Calculated properties

Al on the shared Ge/Si sublattice at the interface of NiSi$_{0.5}$Ge$_{0.5}$(10$\bar{1}$) with Si$_{0.5}$Ge$_{0.5}$(111), incorporated dose: 1.88x10^14 at/cm2 by DFT (r2SCAN) (remark: a nearly equal site gives another shift; an idealized interface; this method failed its lab check) → interface segregation energy with respect to a bulk-like site in Si$_{0.5}$Ge$_{0.5}$ -1.25 eV, interface segregation energy with respect to a bulk-like site in NiSi$_{0.5}$Ge$_{0.5}$ -0.09 eV, partitioning energy (bulk NiSi$_{0.5}$Ge$_{0.5}$ minus bulk Si$_{0.5}$Ge$_{0.5}$) -1.16 eV, n-type SBH modulation by the interfacial dopant, relative to the undoped contact 0.03 eV
Al_Si at the CoSi$_2$/Si(001) interface with 0.5 ML Co, incorporated dose: 1.69x10^14 at/cm2 by DFT (r2SCAN) (remark: the contact is strongly strained; an idealized interface; this method failed its lab check) → segregation energy from bulk Si -1.17 eV, interface segregation energy with respect to a bulk-like site in CoSi$_2$ -0.21 eV, partition energy ΔE$_{part}$ (CoSi$_2$ − Si) -0.96 eV
Bi in place of Si at the interface of Ti5Si3(0001) on Si(111), 0.65×10¹⁴ per cm² by DFT (r2SCAN) (remark: a nearly equal site gives another shift; the contact is strongly strained; the reference site may not be converged; an idealized interface; this method failed its lab check) → segregation energy from bulk Si -1.12 eV, interface segregation energy with respect to a bulk-like site in Ti$_5$Si$_3$ -1.08 eV
substitutional Te on the N site at the Pd(001)/GaN(0001) interface, incorporated dose: 1.42x10^14 at/cm2 by DFT (r2SCAN) (remark: the reference site may not be converged; an idealized interface; this method failed its lab check on Si and Ge) → interface segregation energy with respect to a bulk-like site in GaN -3.40 eV
Ge in place of Si at the interface of SiO2 on Si(110), abrupt model, 1.59×10¹⁴ per cm² by hybrid DFT (HSE06) (remark: an idealized interface; this method failed its lab check) → segregation energy from bulk Si -0.05 eV, electron potential energy step due to the dopant, SiO$_2$ side minus Si side -0.02 eV
Ge/Si(001) heterojunction with Cl incorporated interstitially at the interface, incorporated dose: 0.84x10^14 at/cm2 by DFT (r2SCAN) (remark: another sort of site lies lower) → segregation energy from bulk Si -0.03 eV
As in place of Si at the interface of CoSi2(111) on Si(111), type B, 0.65×10¹⁴ per cm² by DFT (r2SCAN) (remark: the contact is strongly strained; an idealized interface; this method failed its lab check) → segregation energy from bulk Si -0.69 eV, interface segregation energy with respect to a bulk-like site in CoSi$_2$ -0.99 eV
Sn in place of Ge or Si at the interface of Ge on Si(111), 1.95×10¹⁴ per cm² by DFT (r2SCAN) → segregation energy from bulk Si -0.06 eV, segregation energy from bulk Ge -0.09 eV, partitioning energy (bulk Ge minus bulk Si) 0.02 eV, band offset shift (Ge − Si) -0.01 eV
substitutional Hf at the SiO$_2$/Si(111) interface, Si site, abrupt interface model, incorporated dose: 1.95x10^14 at/cm2 by hybrid DFT (HSE06) (remark: a nearly equal site gives another shift; a lone dopant may differ; an idealized interface; this method failed its lab check) → segregation energy from bulk Si -4.09 eV, electron potential energy step due to the dopant, SiO$_2$ side minus Si side -0.29 eV
In$_{0.5}$Ga$_{0.5}$P on GaAs(001) with Cu incorporated interstitially at the interface, incorporated dose: 0.78x10^14 at/cm2 by DFT (r2SCAN) → interface segregation energy with respect to a bulk-like site in GaAs -0.21 eV, interface segregation energy with respect to a bulk-like site in In$_{0.5}$Ga$_{0.5}$P -0.04 eV
Zn in place of Si at the interface of GaP on Si(001), 0.84×10¹⁴ per cm² by DFT (r2SCAN) → segregation energy from bulk Si -1.34 eV
H interstitial at the C54-TiSi$_2$(311)/Si(111) interface, incorporated dose: 1.3x10^14 at/cm2 by hybrid DFT (HSE06) (remark: the contact is strongly strained; an idealized interface; the same calculation in r2SCAN failed its lab check) → segregation energy from bulk Si -1.56 eV, interface segregation energy relative to bulk C54-TiSi$_2$ -0.24 eV, partition energy E$_{part}$, TiSi$_2$ (C54) vs. silicon, positive if the dopant prefers Si -1.31 eV